Calculated properties

| Crystal | System | Functional | Remark | Energy change of reaction from isolated reactants to adsorbed products [eV] |
|---|---|---|---|---|
| amorphous HfO2 with 6.7×10¹⁴ OH/cm² | reaction HfCl4 → HfCl3* + Cl* at a full inhibitor layer of 1-hexyne (bound by BuCCH + OH* → C6H9* + H2O; 5.0 per nm²), less one molecule per cell,, 1.19 nm² cell | optB88-vdW//r2SCAN+rVV10 | not checked against measurements; one patch of a glass that a learned potential made | -1.37 |